Relaxed structures from a DFT study of an N vacancy near the interface of SiO2 on the polar faces of Al0.25Ga0.75N

They can include metastable forms and reference structures, such as a clean host or a free molecule. Learned potentials proposed many of the starting structures, and made any amorphous part.

A periodic cell (Al40Ga118H12N149O146Si66, charge +3), relaxed in HSE06:
531
Lattice="11.0371 11.4701 0 -11.9201 11.4701 0 0.8757 -0.6175 24.9292" pbc="T T T"
N -9.137 8.858 0.439
N -2.96 7.176 0.469
N 4.65 10.955 0.501
N -3.3 18.654 0.5
N 5.524 7.839 0.612
N -6.82 11.108 0.588
N -2.062 4.152 0.684
N 0.212 6.489 0.714
N -6.035 7.946 0.671
N -2.468 15.599 0.666
N 5.816 16.341 0.721
N -5.637 16.403 0.721
N 2.891 17.177 0.69
N -0.216 17.904 0.696
N 3.28 5.797 0.84
Ga 4.09 9.166 0.767
N 7.824 10.303 0.838
N 6.791 13.331 0.845
N -4.647 13.379 0.841
N 0.638 14.821 0.811
N -1.115 21.044 0.848
N -1.08 1.128 0.924
N 1.058 3.416 0.856
N -0.593 9.539 0.914
N -3.654 10.299 0.865
N 1.487 11.798 0.895
N -10.001 11.915 0.873
N -1.48 12.568 0.924
N 3.725 14.116 0.942
N -7.752 14.204 0.954
Ga -3.44 5.406 1.238
Ga -7.347 9.326 1.201
Ga -3.806 16.864 1.246
Ga 1.539 18.509 1.249
Ga -0.314 4.714 1.337
Ga -1.177 7.713 1.27
Ga -4.244 8.498 1.308
Ga 7.301 8.49 1.285
Al -10.374 10.086 1.278
Ga 6.36 11.507 1.287
Ga -8.141 12.344 1.324
Ga 3.347 12.259 1.27
Ga -0.707 16.152 1.314
Al 4.607 17.644 1.347
Ga -1.513 19.188 1.255
Ga -2.451 2.379 1.387
Al 5.05 6.162 1.409
Al -1.937 10.823 1.439
Al 9.531 10.854 1.439
Ga -5.084 11.551 1.354
Ga -2.843 13.833 1.394
Ga 2.386 15.431 1.389
Al 0.615 1.666 1.462
Ga 2.801 3.977 1.451
Al 0.21 13.09 1.456
Ga -5.962 14.641 1.461
Ga 5.491 14.628 1.483
Ga 1.892 7.017 1.562
Al 1.126 10.058 1.552
N 2.601 8.858 1.828
N -3.439 5.437 3.231
N -1.22 7.71 3.248
N 7.204 8.47 3.237
N -7.351 9.238 3.205
N -10.349 9.995 3.195
N -3.858 16.92 3.228
N 1.565 18.492 3.238
N -1.585 19.199 3.215
N 0.641 1.645 3.321
N -0.325 4.66 3.281
N 5.026 6.188 3.304
N -4.315 8.479 3.255
N -2.07 10.806 3.312
N 9.46 10.786 3.308
N 6.351 11.533 3.26
N -5.14 11.564 3.294
N -8.175 12.332 3.285
N 3.277 12.31 3.269
N 0.205 13.133 3.318
N -2.919 13.873 3.334
N 8.55 13.858 3.329
N 2.377 15.478 3.328
N -0.723 16.169 3.261
N 4.584 17.686 3.255
N 2.829 3.982 3.376
N 0.926 10.079 3.415
N -5.981 14.655 3.375
N 5.48 14.661 3.398
N 1.877 6.863 3.484
Al 2.109 8.696 3.798
Ga -1.13 1.121 3.933
Ga -2.094 4.195 3.926
Ga -2.988 7.209 3.911
Al -6.048 7.989 3.859
Al -9.067 8.768 3.876
Ga -3.835 10.273 3.922
Ga 7.698 10.274 3.933
Ga -6.892 11.021 3.919
Ga -9.947 11.805 3.882
Ga -1.58 12.588 3.933
Ga 3.678 14.182 3.939
Ga 0.603 14.919 3.944
Ga -2.482 15.662 3.921
Al -5.543 16.363 3.934
Al 5.886 16.448 3.913
Al 2.844 17.231 3.895
Ga -0.221 17.947 3.875
Ga -3.291 18.663 3.901
Ga -1.093 20.984 3.873
Ga 1.036 3.431 3.961
Al 3.256 5.697 4.003
Ga 0.06 6.413 3.982
Ga -0.819 9.506 3.958
Ga 1.482 11.84 3.964
Ga -4.678 13.327 3.964
Ga 6.817 13.379 3.965
Ga -7.773 14.112 3.953
Al 5.786 7.665 4.063
Ga 4.682 11.411 4.081
N 2.438 8.75 5.717
N -6.057 8.023 5.769
N 5.449 8.018 5.805
N -9.967 11.815 5.821
N -5.569 16.447 5.812
N 5.89 16.435 5.805
N 2.806 17.224 5.795
N -0.235 17.922 5.841
N -3.377 18.718 5.839
N 1.978 20.212 5.8
N -1.125 20.985 5.81
N 1.004 3.446 5.885
N -2.034 4.204 5.869
N 3.268 5.735 5.868
N 0.157 6.441 5.917
N -2.962 7.238 5.858
N -0.729 9.5 5.878
N -3.852 10.308 5.876
N 7.642 10.308 5.872
N -6.868 11.01 5.879
N 4.621 11.022 5.906
N 1.51 11.835 5.875
N -1.586 12.581 5.864
N 9.891 12.582 5.86
N -4.711 13.312 5.894
N 6.758 13.296 5.889
N -7.783 14.12 5.885
N 3.683 14.116 5.87
N 0.568 14.92 5.87
N -2.458 15.687 5.861
Al 1.932 6.973 6.404
Al 4.141 9.248 6.437
Ga 1.052 10.038 6.45
Al 1.508 18.456 6.42
Ga 0.632 1.619 6.484
Ga 2.789 3.934 6.489
Al -0.298 4.679 6.492
Ga -3.398 5.457 6.528
Ga -1.2 7.736 6.518
Ga -4.305 8.507 6.508
Ga 7.235 8.522 6.55
Al -7.323 9.254 6.451
Ga -2.058 10.79 6.486
Ga 9.466 10.785 6.461
Al -5.146 11.557 6.49
Al 6.375 11.561 6.531
Ga -8.205 12.308 6.487
Ga 3.24 12.345 6.54
Ga 0.171 13.112 6.505
Ga -2.922 13.867 6.464
Ga 8.557 13.864 6.469
Ga -6.005 14.643 6.505
Ga 5.466 14.661 6.494
Ga 2.347 15.441 6.462
Al -0.717 16.172 6.46
Ga -3.81 16.927 6.532
Ga 4.581 17.719 6.501
Ga -1.58 19.217 6.47
Ga 0.64 21.505 6.463
Ga 5.023 6.202 6.569
N 1.941 6.968 8.3
N 4.191 9.232 8.336
N -0.724 16.14 8.337
N 1.502 18.433 8.315
N 0.66 1.575 8.419
N 2.818 3.916 8.409
N -0.289 4.657 8.361
N -1.201 7.769 8.443
N -7.289 9.233 8.36
N -10.398 10.095 8.419
N 1.079 10.093 8.408
N -2.035 10.775 8.406
N 9.454 10.765 8.385
N -5.149 11.582 8.379
N 6.334 11.574 8.397
N -8.236 12.359 8.432
N 0.216 13.053 8.433
N 8.543 13.849 8.377
N -2.93 13.86 8.375
N -6.042 14.703 8.445
N 5.433 14.695 8.437
N 2.379 15.391 8.387
N -1.628 19.243 8.406
N -3.436 5.439 8.472
N -6.408 6.245 8.488
N 5.077 6.245 8.516
N -4.337 8.483 8.465
N 7.153 8.483 8.476
N 3.245 12.359 8.457
N -3.871 16.916 8.47
Ga 0.129 6.461 8.947
Ga 2.387 8.759 8.91
Ga -0.304 17.934 8.948
Ga 1.954 20.23 8.92
Ga -2.058 4.163 9.036
Ga 3.275 5.688 9.042
Ga -3.814 10.283 9.017
Ga 7.685 10.287 9.028
Ga -6.906 11.042 9.028
Ga 4.571 11.037 9.043
Ga -1.605 12.575 8.995
Ga 9.881 12.571 8.986
Ga -4.697 13.378 9.031
Ga 6.777 13.387 9.04
Al -7.792 14.145 8.955
Al 3.685 14.158 8.956
Ga -2.487 15.634 9.03
Ga 2.845 17.16 9.036
Ga 1.039 3.383 9.061
Ga -2.965 7.237 9.124
Ga -0.693 9.541 9.094
Al -9.95 11.839 9.057
Al 1.518 11.837 9.067
Ga 0.602 14.866 9.054
Al 5.885 16.425 9.143
Ga -3.381 18.704 9.123
Ga -1.123 21.009 9.092
Al -6.048 8.008 9.155
Al 5.433 8.012 9.162
Al -5.582 16.418 9.161
N 2.372 8.685 10.826
N -7.822 14.198 10.783
N 3.65 14.204 10.779
N 1.929 20.158 10.85
N -2.039 4.103 10.937
N 0.17 6.487 10.864
N -3.774 10.291 10.926
N 7.711 10.294 10.929
N -1.612 12.588 10.888
N 9.867 12.586 10.88
N -2.478 15.577 10.934
N -0.274 17.959 10.866
N 0.999 3.307 10.997
N 3.212 5.73 11.013
N -6.937 11.024 11.006
N 4.536 11.022 11.016
N -9.915 11.86 11.001
N 1.561 11.856 11.007
N -4.653 13.387 10.971
N 6.819 13.387 10.976
N 0.558 14.782 10.991
N 2.769 17.196 11.009
N -3.371 18.71 11.05
N -2.939 7.24 11.054
N -6.128 8.077 11.139
N 5.353 8.084 11.133
N -0.638 9.584 11.082
N -5.598 16.405 11.111
N 5.877 16.404 11.097
N -1.078 21.051 11.082
Al 1.883 6.958 11.187
Al 1.445 18.427 11.19
Ga -0.275 4.675 11.535
Ga -5.117 11.583 11.519
Ga 6.361 11.583 11.52
Ga -8.103 12.471 11.505
Ga 3.369 12.48 11.51
Ga -0.715 16.145 11.536
Al 0.558 1.535 11.566
Al 3.944 9.329 11.646
Ga 1.19 10.043 11.59
Ga -10.283 10.053 11.579
Ga -2.037 10.833 11.565
Ga 9.451 10.834 11.568
Al 0.114 13.008 11.569
Al -2.888 13.84 11.561
Al 8.59 13.839 11.561
Ga -6.087 14.55 11.584
Ga 5.384 14.559 11.581
Ga 2.758 3.895 11.652
Ga -3.314 5.407 11.672
Ga -1.138 7.739 11.742
Ga -4.254 8.541 11.688
Ga 7.23 8.54 11.683
Al -7.523 9.336 11.651
Ga 2.314 15.369 11.657
Ga -3.749 16.876 11.678
Ga 4.977 6.223 11.811
Ga 4.535 17.689 11.808
Ga -1.573 19.209 11.751
O -6.823 13.453 13.023
O 4.621 13.462 13.017
O -8.771 9.74 13.097
O 2.63 9.682 13.075
O 0.236 0.925 13.17
H 2.82 3.814 13.174
O -0.206 12.409 13.177
O -2.6 13.603 13.248
O 8.881 13.596 13.245
H 2.371 15.269 13.179
O -0.098 5.176 13.26
H -0.925 7.858 13.259
O -4.993 11.391 13.284
O 6.502 11.392 13.283
O -0.546 16.627 13.266
H -1.372 19.323 13.27
O -2.785 5.251 13.38
O 7.544 8.909 13.442
O -3.232 16.719 13.391
O -3.95 8.914 13.451
O 4.962 6.12 13.638
O 4.513 17.515 13.63
O -2.401 11.041 13.71
O 9.087 11.035 13.724
Si -3.985 10.407 14.03
Si 7.504 10.398 14.027
Si -1.62 12.549 13.957
Si 9.864 12.548 13.957
Si -1.399 5.256 14.194
Si -1.845 16.7 14.204
Si -6.72 13.733 14.639
Si 4.759 13.773 14.624
O 2.801 19.154 14.631
O 3.269 7.733 14.746
Si -8.478 9.268 14.677
Si 2.953 9.301 14.674
O 5.926 14.92 14.738
O 4.319 10.132 14.823
O -5.557 14.876 14.813
Si 4.137 6.378 15
O -7.092 10.015 14.956
Si 3.672 17.82 14.972
O -8.21 14.167 15.086
O 3.287 14.184 15.145
O -1.309 4.014 15.214
O 3.006 5.228 15.232
O -1.412 6.571 15.173
O -1.759 15.456 15.223
O -1.846 18.004 15.197
O 2.541 16.685 15.26
O -0.838 1.465 15.483
O 6.888 10.448 15.531
O -4.561 10.477 15.548
O 5.216 12.525 15.517
O -1.294 12.917 15.491
O -6.331 12.472 15.55
O 1.157 3.246 15.68
O 1.776 9.611 15.738
O 0.713 14.685 15.688
Si 2.696 3.738 15.786
O -9.631 9.556 15.77
Si 5.351 10.947 15.764
Si 2.24 15.203 15.836
O -3.753 5.601 15.879
Si -6.102 10.912 15.862
O -4.183 17.025 15.927
Si -0.407 2.961 16.002
Si -0.851 14.409 16.013
Si 6.668 15.555 16.043
Si -4.809 15.513 16.112
O -6.47 6.572 16.344
Si -2.567 6.679 16.28
Si -3.001 18.113 16.302
O 5.05 6.544 16.37
O 8.584 8.236 16.511
O -2.91 8.265 16.52
O -0.704 9.76 16.564
O -1.038 21.063 16.611
O 7.691 14.494 16.707
O -3.783 14.452 16.771
Si 0.814 9.418 17.046
O 5.471 15.729 17.124
Si 0.495 20.834 17.108
O 4.823 10.611 17.239
O -5.987 15.71 17.21
O 3.041 3.736 17.343
Si -2.109 9.428 17.326
Si 9.435 9.36 17.32
O -6.554 10.6 17.375
O 2.518 15.223 17.409
O -0.862 3.063 17.564
O 8.606 10.731 17.585
O -1.288 14.522 17.579
Si 5.573 5.733 17.711
O -2.046 6.181 17.732
O 0.825 7.899 17.673
O -3.005 10.741 17.656
Si 5.123 17.215 17.659
O -2.484 17.655 17.77
O 0.656 19.377 17.845
Si -2.421 2.969 18.045
Si -2.835 14.421 18.095
O -10.109 10.503 18.193
O 1.308 10.485 18.189
O -4.589 6.265 18.484
O 6.895 6.242 18.571
Si 3.055 4.612 18.673
O 1.716 5.524 18.739
O 4.337 5.609 18.745
O 3.943 17.057 18.741
O -1.634 8.95 18.806
Si 4.899 11.066 18.772
O 8.428 13.052 18.831
Si 2.679 16.046 18.765
O -2.1 20.353 18.826
Si -3.081 5.766 18.904
Si -6.581 11.121 18.899
Si 8.001 11.51 18.891
O -2.99 13.051 18.914
O -2.916 4.156 19.047
Si 1.225 7.04 19.006
Si -3.506 11.536 18.995
O -7.518 12.445 19.039
O 4.027 12.404 19.043
O 1.393 17.007 18.987
Si -3.494 17.225 18.956
O 6.423 11.422 19.062
O -3.328 15.618 19.088
O -5.081 11.562 19.228
Si 0.987 18.551 19.218
O 2.52 7.838 19.544
O 4.407 9.758 19.609
Si -10.322 11.073 19.701
Si 1.162 11.062 19.71
O 3.204 3.464 19.794
O 2.909 14.872 19.847
O 1.983 1.16 19.866
O -7.048 9.88 19.854
O 1.647 12.584 19.941
O 2.222 19.316 19.932
Si -8.487 13.35 19.985
O 0.053 6.89 20.143
Si 9.877 9.835 20.14
O 11.108 10.862 20.137
Si 3.115 13.288 20.061
Si -1.581 9.843 20.16
O 8.574 10.766 20.219
O -0.359 10.893 20.186
O -0.294 18.451 20.228
O -2.607 6.483 20.269
O -2.898 10.751 20.28
O -2.962 17.907 20.332
Si 3.187 9.039 20.354
Si -8.241 9.154 20.677
O 2.069 10.15 20.704
O -9.427 10.25 20.768
Si -1.308 7.117 20.993
Si -1.679 18.626 21.009
O -1.451 8.705 21.282
O -1.947 20.198 21.3
O -7.803 13.334 21.444
O 3.87 13.239 21.494
O 3.591 8.364 21.778
O 5.334 11.109 22.049
O -7.843 8.717 22.201
O -5.853 11.662 22.241
O -1.384 6.457 22.521
Si 4.824 12.543 22.569
Si -6.793 12.894 22.58
O -1.603 18.014 22.564
O 1.345 7.317 22.987
Si 2.71 8.127 23.085
O 5.979 8.349 23.144
O -5.382 8.732 23.202
O -6.011 14.177 23.247
O 4.941 15.661 23.199
O 0.031 4.246 23.31
O 6.011 13.366 23.309
O -3.061 15.351 23.301
O -0.393 15.766 23.299
O 2.359 16.189 23.315
O -4.177 17.589 23.347
O 1.159 18.814 23.263
O -1.28 1.897 23.405
O -2.683 4.096 23.377
O 2.813 4.85 23.351
O 5.471 5.631 23.443
O -4.083 6.282 23.374
Ga 6.05 10.175 23.375
O 1.22 11.911 23.385
O -1.481 13.321 23.367
O 1.569 0.904 23.52
Ga -5.403 10.492 23.527
O 7.744 10.777 23.514
O 4.268 18.106 23.518
Si 2.304 19.883 23.539
Ga 1.13 5.614 23.65
Si -2.518 6.744 23.643
O -2.785 8.325 23.557
O 8.697 8.298 23.584
O 10.363 10.337 23.625
O -3.626 10.93 23.615
O -9.42 9.901 23.689
O -1.068 10.228 23.703
O -7.778 12.199 23.733
Ga 6.59 15.154 23.679
Ga -4.8 15.466 23.715
Ga 0.808 17.063 23.655
Si -2.706 18.253 23.693
Si -1.264 3.447 23.799
Si 6.415 6.979 23.772
Si -5.309 7.294 23.818
O 3.773 12.028 23.777
Si -1.606 14.855 23.773
Si 3.809 16.565 23.812
Ga -0.167 0.588 23.872
O 2.574 9.554 23.858
Ga -0.511 11.933 23.873
Si -2.573 9.824 24.033
Si 8.909 9.831 23.999
Si -9.17 11.452 24.047
Si 3.966 5.604 24.089
Si 2.436 11.178 24.063
O 3.666 7.255 24.166
H -3.741 12.699 24.749
H 1.549 14.216 24.717
H 1.958 2.765 24.762
H 0.265 9.009 24.823
H 7.621 12.717 24.75
H -0.279 20.514 24.757
H 4.695 13.535 24.857
H -6.823 13.673 24.871
